- bare AlN(10-10) surface, surface Al atom (bonded to 4 N, and to W of the adsorbate; 1.1 Å below the adsorbate-free surface's top heavy atom) beside reacted W(NtBu)2(NMe2)2 (split into C10H24N3W (on Al and N) and C2H6N (on Al)), surface coverage 0.59 nm⁻²: r2SCAN ΔSCF on r2SCAN+rVV10 geometries (remark: its lab check passed, but had no case like this; its calibration, in a metal, may not carry over; other products may be lower) core-level Al 2p3/2 binding energy (from the vacuum level of the adsorbate-free surface, calibrated to one measured line) 77.68 eV
- clean Al(111), surface Al atom (bonded to 7 Al, and to Cl of the adsorbate; 0.3 Å above the adsorbate-free surface's top heavy atom) beside intact adsorbed WCl5, surface coverage 0.91 nm⁻²: RPBE ΔSCF on r2SCAN+rVV10 geometries (remark: its lab check passed, but had no case like this; may be in another magnetic state) core-level Al 2p3/2 binding energy (from the Fermi level, calibrated to one measured line) 72.95 eV, core-level Al 2p3/2 binding-energy shift (relative to the substrate's own line) 0.30 eV
- amorphous Al2O3 bearing 7.2 OH groups per square nanometer, surface Al atom (bonded to 5 O, and to N of the adsorbate; 1.8 Å below the adsorbate-free surface's top heavy atom) beside intact adsorbed W(NtBu)2(NMe2)2, surface coverage 0.45 nm⁻²: HSE06 ΔSCF on r2SCAN+rVV10 geometries (remark: its lab check passed, but had no case like this; one small patch, and a learned potential made the glass; the surface is metastable, as it has a lower form; its calibration, in a metal, may not carry over; at best metastable, as a reacted form is lower) core-level Al 2p3/2 binding energy (from the vacuum level of the adsorbate-free surface, calibrated to one measured line) 79.40 eV